Simulation summary

HSE06 run on tetragonal In2Ni in I4/mcm finished: near-Fermi-level density of states (DOS, window half-width ≈ 0.4 eV) = 0.358 states/eV per atom
HSE06+D3(BJ) run on monoclinic Sn2Se3 in C2/m finished: near-Fermi-level density of states (DOS, window half-width ≈ 0.4 eV) = 0.303 states/eV per atom